Formula & Case & Theory & Remark & Gallium-69 hyperfine parameter along the principal axis of weakest coupling [MHz] & Intermediate-magnitude principal value of the ⁶⁹Ga hyperfine tensor [MHz] & Largest-magnitude principal value of the ⁶⁹Ga hyperfine tensor [MHz] \\
\hline
gallium nitride & F replacing N complexed with Fe replacing Ga, charge +1, spin 2, about Cs symmetry, nucleus: Ga with 4 N at 1.94 to 1.95 Å, 3.01 Å from the atom with the most spin, mean of 2 alike & HSE & the isotropic part lacks core polarization & 7.18 & 8.18 & 10.3 \\